{"formula": "Be5Ge2Si3N10", "sg": "P-4m2", "case": "(001) surface", "xc": "r2SCAN meta-GGA", "E_surf [J/m²]": 2.75}
{"formula": "magnesium orthosilicate", "sg": "I-42d, no. 122", "xc": "r2SCAN meta-GGA", "net magnetic moment μ [μB/atom]": 0.00}
{"formula": "Os2N (osmium nitride)", "sg": "P6_3/mmc, no. 194", "xc": "r2SCAN meta-GGA", "net magnetic moment μ [μB/atom]": 0.00}
{"formula": "YGaAlSi (yttrium gallium aluminum silicide)", "sg": "Cmcm, no. 63", "xc": "r2SCAN meta-GGA", "cell volume per atom [Å3/atom]": 18.9}
{"formula": "CaHgO2", "sg": "R-3m", "xc": "HSE06 hybrid DFT", "theoretical bandgap [eV]": 3.81}
{"formula": "RbNi2P2 (rubidium nickel phosphide)", "sg": "C2/m, no. 12", "xc": "r2SCAN meta-GGA", "enthalpy of formation [eV/atom]": -0.60}
{"formula": "BiTa3O9", "sg": "Pc", "xc": "HSE06 hybrid DFT", "enthalpy of formation [eV/atom]": -2.61}
{"formula": "triclinic bismuth niobate", "xc": "r2SCAN meta-GGA", "enthalpy of formation [eV/atom]": -2.30}
{"formula": "LiTiO2 (lithium titanium oxide)", "sg": "I4_1/amd, no. 141", "xc": "r2SCAN meta-GGA", "minimum plasma frequency over all directions [eV]": 1.75, "highest Drude plasma frequency along any direction [eV]": 3.09, "a-axis plasma energy ħω_p [eV]": 3.09, "intraband plasma frequency for b-axis polarisation [eV]": 3.09, "Drude plasma frequency for E ∥ c [eV]": 1.75, "√⟨v_F²⟩ [10⁵ m/s]": 3.08}
{"formula": "Y-Au-Al compound YAu2Al2", "sg": "P4/nmm, no. 129", "case": "spin-orbit: if heavy", "xc": "Eliashberg theory (on r2SCAN's linear response, with PBEsol's spin-orbit correction)", "isotropic Eliashberg Tc [K]": 0.5, "anisotropic Migdal–Eliashberg critical temperature Tc (r²SCAN, SOC-corrected where applicable) [K]": 0.5, "electron-phonon mass enhancement parameter λ": 0.45, "ω_log (r2SCAN, with any SOC correction) [meV]": 11.4, "Sommerfeld coefficient γ (r2SCAN, SOC-corrected where applicable) [mJ/(mol K²)]": 6.99, "r2SCAN London penetration depth λL in the clean limit, including any SOC correction [nm]": 47}
{"formula": "LiRuO3 (lithium ruthenium oxide)", "sg": "R3c, no. 161", "xc": "r2SCAN meta-GGA", "frequency of the softest optical mode at the Brillouin-zone center [cm^-1]": 194}
{"formula": "K3CuO2F2", "sg": "Cmcm, no. 63", "xc": "r2SCAN+rVV10", "cell volume per atom [Å3/atom]": 17.1}
{"formula": "ThCuPSe", "sg": "P3m1, no. 156", "xc": "HSE06 hybrid DFT", "theoretical smallest direct band-gap energy Eg,dir [eV]": 2.28}
{"formula": "Tl2NiMnO6 (thallium nickel manganese oxide)", "sg": "R3, no. 146", "xc": "r2SCAN+U, averaged at 300 K", "mean hole effective mass mh* [m0]": 1.57}
{"formula": "HfSnO4 (hafnium tin oxide)", "sg": "Cmmm, no. 65", "case": "temperature: 300", "xc": "r2SCAN meta-GGA", "lattice contribution to the thermal conductivity at 300 K, maximized over direction (Boltzmann equation, r2SCAN functional) [W/(m K)]": 46.48, "directionally averaged lattice thermal conductivity κl at 300 K for a monoisotopic composition (Peierls–Boltzmann equation, r2SCAN) [W/(m K)]": 33.54, "r2SCAN BTE 4ph share of heat-carrying phonon scattering at T = 300 K [%]": 3.7, "phonon MFP at 50% of cumulative κL at 300 K from the Boltzmann transport equation with r2SCAN [nm]": 75.2, "lattice thermal conductivity along the a axis at 300 K from the Boltzmann transport equation with r2SCAN [W/(m K)]": 25.29, "lattice thermal cond. κ_latt ∥ b (T = 300 K, r2SCAN, Boltzmann eq.) [W/(m K)]": 26.95}
{"formula": "LaTa3O6 (lanthanum tantalum oxide)", "sg": "P6_322, no. 182", "case": "temperature: 300", "xc": "Boltzmann equation in PET-MAD, on a structure that the potential relaxed and DFT didn't", "coherence fraction κC/κL at 300 K (MLIP, BTE) [%]": 1.73, "four-phonon scattering fraction for heat-carrying phonons at 300 K (BTE, MLIP) [%]": 5.5, "MFP below which phonons contribute 50% of κ_lat at 300 K (ML potential, BTE) [nm]": 58.6, "κph(300 K) along a from Boltzmann transport with a machine-learned force field [W/(m K)]": 22.56, "κph,b (300 K, MLIP + BTE) [W/(m K)]": 22.56, "lattice contribution to the c-axis thermal conductivity at 300 K from Boltzmann transport theory with a machine learning potential (MLP) [W/(m K)]": 4.88}
{"formula": "Ba3Sb2As2", "sg": "Fdd2, no. 43", "xc": "r2SCAN with the gap of HSE06, with independent particles", "optical constant k of the film at 365 nm": 1.43, "film n at 365 nm": 2.95}
{"formula": "ZrSnTe3", "sg": "Fddd", "case": "temperature: 600, bands: hse06, carriers: holes, doping: 19", "xc": "phonons at Γ and the response to a field (r2SCAN)", "total (electronic + ionic) dielectric constant passed to AMSET": 32.7}
{"formula": "barium aluminum tantalate", "sg": "Fm-3m, no. 225", "xc": "DD-RSH-CAM with spin-orbit coupling", "theoretical bandgap [eV]": 6.27}
{"formula": "Mg3InB4 (magnesium indium boride)", "sg": "P-6m2, no. 187", "case": "spin-orbit: if heavy", "xc": "isotropic Eliashberg theory in r2SCAN", "isotropic Eliashberg Tc [K]": 0.3}
{"formula": "BeTi4O9 (beryllium titanium oxide)", "sg": "C2/c, no. 15", "xc": "DD-RSH-CAM", "theoretical bandgap [eV]": 5.03}
{"formula": "gadolinium tungstate", "sg": "P2_13, no. 198", "xc": "HSE06 hybrid DFT", "theoretical bandgap [eV]": 6.30}
{"formula": "Ge4Te5", "sg": "P-3m1, no. 164", "xc": "r2SCAN+rVV10", "volumetric mass density [g/cc]": 6.14, "energy above the convex hull of competing phases [meV atom⁻¹]": 24, "atomisation energy per atom [eV/atom]": 3.23, "total DOS at the Fermi energy [per eV per atom]": 0.35}
{"formula": "HgGeS", "sg": "Imm2, no. 44", "xc": "r2SCAN+rVV10", "net magnetic moment μ [μB/atom]": 0.00}
{"formula": "Ti-Ta-Re compound TiTaRe2", "sg": "P3m1, no. 156", "xc": "r2SCAN meta-GGA", "volumetric mass density [g/cc]": 15.28, "energy above the convex hull of competing phases [meV atom⁻¹]": 287, "atomisation energy per atom [eV/atom]": 7.16, "total DOS at the Fermi energy [per eV per atom]": 1.07}
{"formula": "AlGeTe", "sg": "R-3m, no. 166", "xc": "r2SCAN+rVV10", "volumetric mass density [g/cc]": 4.47, "energy above the convex hull of competing phases [meV atom⁻¹]": -36, "atomisation energy per atom [eV/atom]": 3.77}
{"formula": "Ba11InSb2As7", "sg": "Iba2, no. 45", "xc": "r2SCAN+rVV10", "modulus of rigidity (G) [GPa]": 20, "Young modulus [GPa]": 49}
{"formula": "Na-Zn-Al compound Na2Zn11Al6", "sg": "R-3m, no. 166", "case": "wavelength: 633, thickness: 10", "xc": "DFT (PBEsol)", "CIELAB b*": 0.0, "C* value in CIELAB colour space": 0.0, "solar absorption efficiency of a flat surface [%]": 19, "light transmittance τv of a layer of thickness 10 nm under daylight illumination [%]": 12, "bandwidth of hyperbolic dispersion [eV]": 0.00, "difference in %R between polarizations (λ = 633 nm) [points]": 5}
{"formula": "SrMg(TeO3)2", "sg": "Pnma, no. 62", "case": "temperature: 300", "xc": "Boltzmann equation in r2SCAN", "directionally averaged lattice contribution to the thermal conductivity at 300 K (DFT, r2SCAN) [W/(m K)]": 0.94, "lowest principal lattice thermal conductivity at 300 K from the phonon Boltzmann equation with r2SCAN force constants [W/(m K)]": 0.64, "ratio of maximum to minimum directional lattice thermal conductivity at 300 K from the Boltzmann transport equation with the r2SCAN functional": 2.19, "mean relative phonon linewidth at 300 K (BTE, r2SCAN) [%]": 7.60, "relative coherence contribution to the lattice thermal conductivity at 300 K (BTE, r2SCAN) [%]": 50.00}
{"formula": "Na-Ca-Pd compound Na5Ca3Pd", "sg": "P-62m, no. 189", "xc": "r2SCAN meta-GGA", "net magnetic moment μ [μB/atom]": 0.00}
{"formula": "Ca2Mg(CO3)3", "sg": "P2_12_12_1, no. 19", "xc": "r2SCAN meta-GGA", "cell volume per atom [Å3/atom]": 12.1}
{"formula": "(311)-oriented cubic tin dioxide surface", "sg": "Pa-3, no. 205", "xc": "r2SCAN+rVV10", "E_surf [J/m²]": 1.82}